{"formula": "interstitial oxygen near the interface between amorphous HfO2 and monolayer WS2", "case": "3.7 Å from interface 2 in a-HfO2, bonded to 2 Hf for q = 0 and to 4 Hf for q = -2", "xc": "HSE06+D3(BJ)", "remark": "one site in one model; includes a wider rearrangement of the stack; the defect moves or rebonds away from this site; its depth differs with its charge; this method missed its lab check", "ε(0/-2) − E_VBM (monolayer WS2) [eV]": 0.78, "(0/-2) CTL below the CBM of monolayer WS2 [eV]": 1.29, "0/-2 CTL referenced to the VBM of amorphous HfO2 [eV]": 2.08, "CTL (0/-2) depth below the a-HfO2 CBM [eV]": 3.47}